Computed values

According to revPBE+D3(BJ), TlLi3Te3 (Pm-3m) (remark: doubtful) has a density of states N(E) averaged over approximately EF ± 0.4 eV of 0.356 states/eV per atom. At the GFN1-xTB (tight binding) level, Si10C8SnGe (P1) shows a bulk modulus of 158 GPa. According to optB88-vdW, a two-dimensional crystal of Mo3SSe5 (Cm) (1 ML) (remark: doubtful) has an ionisation energy of 5.4 eV. At the r²SCAN level, the (10-10) face of Zn2Ag (P63/mmc) (8.8 Å thick layer) shows a mean nearest-neighbour distance of 2.572 angstrom, a z_max − z_min of the slab's atomic positions of 7.643 angstrom and a shortest interatomic contact of 2.370 angstrom. According to PBE, the (101) surface of L10 NiPt (P4/mmm) (17.4 Å film) has a mean nearest-neighbour distance of 2.627 angstrom, a z_max − z_min of the slab's atomic positions of 15.21 angstrom and a shortest interatomic contact of 2.612 angstrom. According to GFN1-xTB (tight binding), In5P4As (R3m) has an elastic stiffness c44 of 19.62 GPa, an isotropic Poisson ratio (VRH) of 0.343 and a Vickers hardness predicted by an empirical model of 3.419 GPa. At the PBEsol level, Zn2Cd3In3 (P1) shows a cell volume per atom of 21 Å³ per atom. According to HSE06@PBE, Si3H (P-3m1) has a theoretical lowest direct bandgap of 2.049 eV.